Computed values

Calculations on LaSr2Ca3 (P4/mmm) with PET-MAD-S 1.6 (machine-learned potential) yield a softest optical mode frequency at q = 0 (negative if unstable) of 43.99 1/cm.
With MACE-MPA-0 (machine-learned potential), we obtain for La2CuSi (Fm-3m) a softest optical mode frequency at q = 0 (negative if unstable) of 48.61 1/cm.
Calculations on CaWO4 (I4_1/a) (under biaxial strain of +1.5% in the (001) plane, other dimensions fixed) with DFT-r2SCAN yield a softest optical mode frequency at q = 0 (negative if unstable) of 88.87 1/cm, a relative permittivity ε_r (electronic contribution, averaged over directions) of 3.533, a zero-frequency electronic refractive index (directional average) of 1.880 and an extraordinary minus ordinary refractive index of 0.009. Experiment gives unstrained CaWO4 (I41/a) an electronic permittivity of 3.5 (single crystal, along c). Experiment gives unstrained CaWO4 (scheelite, I41/a) a size of the birefringence of 0.016 (at 589 nm, natural). Experiment gives unstrained CaWO4 (tetragonal, I41/a) a refractive index of 1.92 (anisotropic).
With DFT-PBEsol, we obtain for TaVPd2 (P4mm) a softest optical mode frequency at q = 0 (negative if unstable) of 133.1 1/cm.
With SevenNet-0 (machine-learned potential), we obtain for SrAg2GaSi (I4mm) a softest optical mode frequency at q = 0 (negative if unstable) of 63.15 1/cm.
With SevenNet-0 (machine-learned potential), we obtain for Ag2ZnGeSe2Te2 (C2) a softest optical mode frequency at q = 0 (negative if unstable) of 27.75 1/cm.
Calculations on WO3 (P-42_1m) with DFT-r2SCAN yield a softest optical mode frequency at q = 0 (negative if unstable) of -54.87 1/cm.
With r²SCAN+D3(BJ), we obtain for GeIBr2 (C2/m) (external pressure of 8 GPa) a softest optical mode frequency at q = 0 (negative if unstable) of 45.61 1/cm.
Calculations on Cd3Mg2Se5 (R3m) with DFT-PBEsol yield a softest optical mode frequency at q = 0 (negative if unstable) of 25.23 1/cm.
Calculations on V2Ru3Zn (P4/mmm) with DFT-r2SCAN yield a softest optical mode frequency at q = 0 (negative if unstable) of 118.3 1/cm.
Calculations on Sr2PtAl (R3m) (uniaxial strain ε = +2% along [11-20]) with DFT-r2SCAN yield a softest optical mode frequency at q = 0 (negative if unstable) of 67.33 1/cm.
With DFT-r2SCAN, we obtain for Ti2PtNiGe2 (R3m) (-2% uniaxial strain along [0001]) a softest optical mode frequency at q = 0 (negative if unstable) of 109.9 1/cm, a relative permittivity ε_r (electronic contribution, averaged over directions) of 19.07 and a zero-frequency electronic refractive index (directional average) of 4.366.